MVS run on ordered Sn0.8Ge0.2Se(110) (I4), 13.1 Å thick finished: ionization energy = 4.30 eV
r2SCAN+D3(BJ)-ATM run on BS2 (P21/c, No. 14), Zn atom occupying a B lattice site (site 2 of 2), site fraction 1/8 finished: calculated widest gap near the Fermi level = 2.221 eV, calculated gap between filled and empty levels = 0.171 eV
HISS+SOC run on Cs4ZnAs2 (R-3m), (11-20) surface, 15.4 Å film finished: calculated band gap = 1.02 eV
r²SCAN run on Sc2SbBi (Pbcm), (010) surface, 7.2 Å film finished: mean distance to the nearest neighbour = 2.912 Å, distance between the film's outermost nuclei = 5.936 Å, shortest distance between two atoms = 2.883 Å
r2SCAN+SOC run on Ta2WCu (P4/mmm) finished: density of states within about 0.2 eV of the Fermi level = 0.804 states/eV per atom, mean Fermi velocity = 3.078 10⁵ m/s
v2-sregTM run on CsVMo2O8(10-10) (P-3m1), 14.7 Å thick finished: net magnetic moment = 0.17 μB/atom
LDA run on Y3NO3 (R-3m), As substituting for N, 1 in 4 finished: calculated widest gap near the Fermi level = 1.353 eV, calculated gap between filled and empty levels = 1.353 eV
r²SCAN run on CuP4 (P21/c), (010) surface, 4.8 Å film finished: mean distance to the nearest neighbour = 2.241 Å, distance between the film's outermost nuclei = 3.985 Å, shortest distance between two atoms = 2.217 Å
r²SCAN run on Ca2RhN2 (I4/mmm), neutral point defect Ca(Rh), 25-atom simulation cell, with respect to the elemental phases finished: formation energy = 0.18 eV
HISS run on Y2Co2Zn(100) (Immm), 4.0 Å thick (remark: doubtful: it includes the strain energy of another functional's geometry) finished: surface energy = 1.27 J/m2
PBEsol run on Sc4SnC2Se (P-6m2) finished: lowest optical phonon at the zone centre (negative if imaginary) = 69.39 cm⁻¹
MS-PBEl run on Sn2GeSi9 (Pmm2) finished: calculated widest gap near the Fermi level = 0.299 eV, calculated gap between filled and empty levels = 0.299 eV
r²SCAN run on hexagonal Fe3Ge finished: lattice constant a = 5.175 Å, lattice constant c = 4.230 Å; vs expt.: a = 5.174, c = 4.222 Å (DO19 (Ni3Sn type), powder, X-ray diffraction)
HSE06+D3(BJ) run on Ta3WSe8 (Cm) finished: density of states within about 0.4 eV of the Fermi level = 0.307 states/eV per atom
r²SCAN run on Ag4Cu3Al (P3m1), Zn substituting for Al, 1 in 4 finished: density of states within about 0.4 eV of the Fermi level = 0.270 states/eV per atom
HSE06 run on Na2ThAs2 (P-3m1), neutral point defect V(Th), 45-atom simulation cell, with respect to the elemental phases (remark: doubtful: it includes the strain energy of another functional's geometry) finished: formation energy = 8.29 eV
r2SCAN+D3(BJ) run on Li2CuRhO4 (P2/m), neutral point defect Li(Rh), periodic cell with 32 atoms finished: net spin moment of the cell = 4 μB, largest spin moment on one atom = 0.729 μB
mTASK run on CoNi2Cu (I4/mmm), (100) surface, 5.2 Å film finished: density of states within about 0.2 eV of the Fermi level = 0.794 states/eV per atom, spin polarisation near the Fermi level = -64.85 %, largest spin moment on one atom = 2.224 μB
r²SCAN run on La3P2S (P-3m1) finished: volume = 27.2 Å³/atom
HSE06 run on europium dihydride(001) (Pnma), 10.4 Å thick (remark: doubtful: it includes the strain energy of another functional's geometry) finished: surface energy = 0.71 J/m2
HSE06 run on H2MnSeO5 (C2/c) (remark: not the ground state) finished: calculated widest gap near the Fermi level = 3.680 eV, calculated gap between filled and empty levels = 3.680 eV, largest spin moment on one atom = 4.423 μB
r2SCAN+D3(BJ) run on HfZrSeTe3 (Cm) finished: mean spacing of the layers = 6.671 Å
r²SCAN run on HfZrCTe (P-3m1), point defect W(Hf), 1/8 substitution finished: substitution energy = 2.89 eV
SG4 run on NbMo2RuN4 (P3m1), neutral point defect Ru(Mo) (site 2 of 2), periodic cell with 32 atoms finished: density of states within about 0.4 eV of the Fermi level = 0.541 states/eV per atom
LDA run on Zr3IrRhAuZn3 (P3), neutral point defect V(Zn), 27-atom simulation cell, with respect to the elemental phases (remark: doubtful: it includes the strain energy of another functional's geometry) finished: formation energy = 2.30 eV
HSE06 run on BaCaCdPAs (Cmc21) finished: calculated band gap = 1.53 eV
PET-OMAD-S (machine-learned potential) run on Ti2RuAl3 (P6_3/mmc), neutral point defect V(Al), 36-atom simulation cell, with respect to the elemental phases finished: formation energy = 2.40 eV
HSE06 run on KCaBrI2 (P21/m), (010) surface, 6.9 Å film finished: surface energy = 0.20 J/m2
mTASK run on Ti4InSnC2 (P-6m2), point defect Mg(In), 1/4 substitution finished: density of states within about 0.4 eV of the Fermi level = 0.358 states/eV per atom
BEEF-vdW run on Ag7Cu3 (Amm2), (010) surface, 7.9 Å film finished: calculated band gap = 0.00 eV
MS0 run on Cu4ZrS4 (I-42m) (remark: doubtful) finished: hole mass (harmonic mean over directions) = 1.891 m_e
PBEsol run on VSnS4 (P2_1/c) finished: density of states within about 0.4 eV of the Fermi level = 0.500 states/eV per atom, spin polarisation near the Fermi level = 25.25 %, shear modulus (Hill average) = 38.02 GPa, Young's modulus (Hill average) = 93.94 GPa, largest spin moment on one atom = 1.146 μB, Poisson's ratio (Hill average) = 0.235